Computed values

According to DFT (r2SCAN), tetragonal InCuBa2O3S [P4/nmm, no. 129] ([110], [001] shear strain component = +4.5%) (remark: doubtful: the cells may differ in a second way, such as a distortion that only some of them made, so their differences needn't come from the stated change) has a calculated band gap of 0.9 eV.